monoclinic ScYLa2O8 in Cm, #8
functional: DFT (LDA)
remark: doubtful: it includes the strain energy of another functional's geometry
mixing energy relative to LaYO4 and LaScO4 in the Cm structure: 4.215 meV per atom